HISS predicts that tetragonal B2PAs [I-42d] (uniaxial ε_[110] = -4.5%, ε_⊥ = 0) has a calculated direct gap E_g,dir of 1.776 eV.

r2SCAN predicts that ZrV2N3 [R32] (remark: doubtful: two programs disagree under PBEsol) has a formation enthalpy of -1.32 eV atom⁻¹.